DFT results

Compound  Space group  Functional  Net moment [μB per atom]  lab value
Fe5Si3  P63/mcm  r²SCAN  0.00  saturation moment per atom 0.606 μB (D8_8 (Mn5Si3 type), 0 K)